- In5P2Sb3 (Imm2), (100) surface, 8.9 Å film: r2SCAN electron affinity 3.75 eV
- BaS2 (Cmcm), (001) surface, 9.0 Å film: PBEsol electron affinity 3.08 eV
- tetragonal GeS2 (I-42d), (110) surface, 9.8 Å film: r2SCAN electron affinity 4.59 eV
- Ga2In2As3Sb (11-20) surface (R3m), 4.2 Å film: r2SCAN electron affinity 3.63 eV
- gallium nitride, (110) surface slab, about 8 Å thick, with Al for the outermost Ga: PBE electron affinity 3.89 eV
- bismuth oxytelluride (101) surface (I4/mmm), 11.3 Å film: PBEsol electron affinity 3.40 eV
- NaI (Fm-3m), (110) surface, 6.8 Å film: PBE electron affinity 2.43 eV [measured: NaI (Fm-3m): electron affinity 1.5 eV]
- CuPt-ordered Ga2AsSb (11-20) surface (R3m), 8.3 Å film: PBE electron affinity 3.74 eV
- Hg4MgTe5 (100) surface (I-4m2), 6.9 Å film: r2SCAN+rVV10 electron affinity 4.07 eV
- chalcopyrite CdSnAs2 (I-42d), (110) surface, 8.6 Å film: PBEsol electron affinity 4.35 eV [measured: CdSnAs2 (I-42d): electron affinity 4.9 eV]
- MoWSe4 (C2/m), two-dimensional crystal, 1 layer: LDA electron affinity 3.96 eV
- ZrHfSe2S2, two-dimensional crystal: PBE electron affinity 5.25 eV
- CaGaGeH (P3m1), (11-20) surface, 4.2 Å film: PBE electron affinity 3.50 eV
- delta-cesium lead iodide (010) surface (Pnma), 4.8 Å film: PBEsol electron affinity 2.89 eV
- CaH2O2, F_O defect in a sheet, 12.5% F: HSE06@PBE (remark: doubtful) electron affinity 1.47 eV
- Ge2SeS, two-dimensional crystal: WC electron affinity 3.48 eV
- magnesium oxide (110) surface, 6.0 Å film: r2SCAN electron affinity 2.37 eV [measured: MgO (Fm-3m): electron affinity 1 eV]
- GaInNAs (11-20) surface (P3m1), 3.7 Å film: revPBE electron affinity 3.40 eV
- CuGaBr4 (P2/m), sheet, 3 layers: HSE06 electron affinity 4.73 eV
- AlIn2Sb2As (11-20) surface (P3m1), 8.9 Å film: HSEsol electron affinity 3.84 eV
- α-cadmium sulfate (100) surface (Pmn2_1), 9.8 Å film: HSE06@PBE electron affinity 4.15 eV
- W2MoS6 (Cm), two-dimensional crystal, 2 layers: PBE+D3(BJ) (remark: doubtful) electron affinity 4.03 eV
- greenockite (cadmium sulfide), (10-10) slab, 14.3 Å film: LDA electron affinity 4.95 eV [measured: CdS (P63mc): electron affinity 4.5 eV]
- PbSi5 (11-20) surface (P3m1), 8.0 Å film: PBEsol electron affinity 4.82 eV
- α-potassium bifluoride (100) surface, 10.9 Å film: LDA electron affinity 1.61 eV
- PtSnSSe3 (C2/m), two-dimensional crystal, 2 layers: PBE electron affinity 4.99 eV
- wurtzite InP (P63mc), (10-10) surface, 14.6 Å film: PBEsol electron affinity 4.38 eV [measured: InP (F-43m): electron affinity 4.4 eV (300 K)]
- Sn2Ge2SSe3 (Pm), sheet, 2 layers: PW91 (remark: doubtful) electron affinity 3.34 eV
- antifluorite potassium sulfide (111) surface, 8.5 Å film: PBE electron affinity 1.20 eV
- rhombohedral molybdenum disulfide, two-dimensional crystal, 2 layers: PBE+D3(BJ) (remark: doubtful) electron affinity 4.16 eV [measured: MoS2 (P63/mmc): electron affinity 4 eV]
- CuPt-ordered GaInAs2 (11-20) surface (R3m), 8.4 Å film: PBE electron affinity 4.02 eV
- Al3GaPAs3 (010) surface (Cm), 10.0 Å film: WC electron affinity 4.58 eV